According to PBEsol, AgFe4Hf (No. 216) has a lowest Γ-point phonon frequency excluding acoustic modes (imaginary reported as negative) of 152.2 cm^-1. According to PET-OMat-S (machine-learned potential), Al2CoLu (No. 63) has a lowest Γ-point phonon frequency excluding acoustic modes (imaginary reported as negative) of 91.25 cm^-1. According to MEAM (force field), Co2Fe2Ni3 (No. 44) has a lowest Γ-point phonon frequency excluding acoustic modes (imaginary reported as negative) of 45.95 cm^-1. At the rVV10 level, HfReS2Se2 (No. 164) shows a lowest Γ-point phonon frequency excluding acoustic modes (imaginary reported as negative) of 26.46 cm^-1. According to MACE-MPA-0 (machine-learned potential), Ti2In3 (P4/m) has a lowest Γ-point phonon frequency excluding acoustic modes (imaginary reported as negative) of 85.74 cm^-1. According to HSE06, NbO4Sr2 (No. 139) has a lowest Γ-point phonon frequency excluding acoustic modes (imaginary reported as negative) of 92.92 cm^-1. At the r²SCAN level, antiperovskite Ba3OSn (No. 221) (+1.5% uniaxial deformation along [001]) shows a lowest Γ-point phonon frequency excluding acoustic modes (imaginary reported as negative) of 41.81 cm^-1. According to MACE-MPA-0 (machine-learned potential), Sc4SiGeS2 (P2/m) has a lowest Γ-point phonon frequency excluding acoustic modes (imaginary reported as negative) of 99.33 cm^-1. At the MACE-MPA-0+D3(BJ) (machine-learned potential) level, C2H6Zn (No. 14) (at 4 gigapascals) (remark: doubtful: it relaxed to a cell whose proportions differ from the given one's by over 8%) shows a lowest Γ-point phonon frequency excluding acoustic modes (imaginary reported as negative) of 62.34 cm^-1. According to PBEsol, InSb2Zn2 (No. 139) has a lowest Γ-point phonon frequency excluding acoustic modes (imaginary reported as negative) of 49.79 cm^-1. At the PBEsol level, beta′-CuZn (+1.5% (111) biaxial strain, out-of-plane dimension fixed) shows a lowest Γ-point phonon frequency excluding acoustic modes (imaginary reported as negative) of 193.4 cm^-1. According to PET-OMat-S (machine-learned potential), Ce3Ge2Pt4Si2 (No. 71) has a lowest Γ-point phonon frequency excluding acoustic modes (imaginary reported as negative) of 24.37 cm^-1. According to PET-OMAD-S+D3(BJ) (machine-learned potential), XeF4 (xenon tetrafluoride) (No. 87) (at 8 gigapascals) has a lowest Γ-point phonon frequency excluding acoustic modes (imaginary reported as negative) of 200.3 cm^-1. At the PET-OMat-S (machine-learned potential) level, As3Ga6InSb4 (No. 160) shows a lowest Γ-point phonon frequency excluding acoustic modes (imaginary reported as negative) of 24.77 cm^-1. At the AM05 level, Sn3SeTe2 (P-3m1) (-1% uniaxial strain along [0001]) shows a lowest Γ-point phonon frequency excluding acoustic modes (imaginary reported as negative) of 19.27 cm^-1. At the rVV10 level, C17H10FN3O2 (No. 2) (at 3 gigapascals) shows a lowest Γ-point phonon frequency excluding acoustic modes (imaginary reported as negative) of 40.73 cm^-1. According to PET-MAD-S 1.6 (machine-learned potential), Sc2NaAgTe4 (Ima2) has a lowest Γ-point phonon frequency excluding acoustic modes (imaginary reported as negative) of 30.28 cm^-1. At the MACE-MPA-0 (machine-learned potential) level, Zr3Ni3Ge2Si (P-62m) shows a lowest Γ-point phonon frequency excluding acoustic modes (imaginary reported as negative) of 111.2 cm^-1. According to PBEsol, Li2ScTe4Y (No. 10) has a lowest Γ-point phonon frequency excluding acoustic modes (imaginary reported as negative) of 48.69 cm^-1. At the MACE-MPA-0 (machine-learned potential) level, AuCo2InSn4 (No. 164) shows a lowest Γ-point phonon frequency excluding acoustic modes (imaginary reported as negative) of 50.35 cm^-1. At the PBEsol level, Ca2Mo2NO5 (P4/mmm) shows a lowest Γ-point phonon frequency excluding acoustic modes (imaginary reported as negative) of -84.34 cm^-1. At the SevenNet-0 (machine-learned potential) level, O10Pb3Sr4 (No. 139) shows a lowest Γ-point phonon frequency excluding acoustic modes (imaginary reported as negative) of -101.2 cm^-1. According to HSE06, ZrTiC2 (P-3m1) has a lowest Γ-point phonon frequency excluding acoustic modes (imaginary reported as negative) of 111.0 cm^-1. According to PET-OMat-S (machine-learned potential), CMoW2 (No. 63) has a lowest Γ-point phonon frequency excluding acoustic modes (imaginary reported as negative) of 81.33 cm^-1.